first transition state of In-P bond breaking in the aqueous etching of InP by HCl (modeled with the In(OH)2(H2O)-PH2 cluster), 3 further explicit waters, etchant at 1 mol/L, its parts already together, a path on which the metal first binds the new group; at this point: In-Cl forms and In-O breaks; ωB97M-V/SMD//B3LYP-D4; In-P Wiberg bond order (bond to the leaving group): 0.91; intrinsic atomic orbital charge on the central In: 1.25 e; intrinsic atomic orbital charge on the leaving P: -0.25 e; In-Cl Wiberg bond order (forming bond): 0.22